Calculated properties

At the DFT-r2SCAN level, TbTaOs2 [Fm-3m] shows a V/N of 17.5 Å³ per atom. At the DFT (LDA) level, NaYRuH6 [F-43m] shows a V/N of 9.0 Å³ per atom. According to DFT-r2SCAN, cubic RhIrAl$_2$ [Fm$\bar{3}$m] has a V/N of 13.3 Å³ per atom. According to DFT-r2SCAN, hexagonal Mg$_2$AuZn$_3$ [P6$_3$/mmc] has a V/N of 16.5 Å³ per atom. At the r2SCAN+rVV10 level, orthorhombic RbInSiO$_4$ [Pna2$_1$] shows a V/N of 16.5 Å³ per atom. According to r2SCAN+rVV10, cubic La$_4$Te$_3$ [I$\bar{4}$3d] has a V/N of 31.5 Å³ per atom. According to r2SCAN+rVV10, rhombohedral Sr$_3$Hg$_6$Cd$_5$Te$_2$ [R$\bar{3}$m] has a V/N of 27.2 Å³ per atom. According to DFT-r2SCAN, cubic ScRuTe [F$\bar{4}$3m] has a V/N of 20.5 Å³ per atom.